First-principles data

monoclinic ZrO2 in P21/c, F on O's site next to N on O's site, charge 0, on the O site with 3 Zr at 2.05 to 2.16 Å and the O site with 4 Zr at 2.15 to 2.27 Å, atom: Zr with 5 O at 2.06 to 2.26 Å, 1 N at 2.12 Å and 1 F at 2.32 Å, 2.1 Å from the defect by PBEsol ΔSCF on r2SCAN geometries (remark: such values missed their lab check, which had only other elements) -> Zr 3d BE shift vs. pristine crystal -0.26 eV
ordered Hf0.5Zr0.5O2 in No. 7, H_i–O_i pair, polar orthorhombic phase, Hf and Zr in alternate (001) planes, charge +1, on the O site with 2 Zr at 2.04 to 2.16 Å and 1 Hf at 2.13 Å, atom: Zr with 8 O at 2.10 to 2.34 Å, 2.1 Å from the defect by r2SCAN ΔSCF (remark: such values missed their lab check, which had only other elements) -> Zr 3d BE shift vs. pristine crystal 0.16 eV, initial-state contribution to the Zr 3d core-level shift relative to the perfect crystal 0.17 eV, ΔE_B(Zr 3d) due to final-state effects (vs. the pristine host) -0.01 eV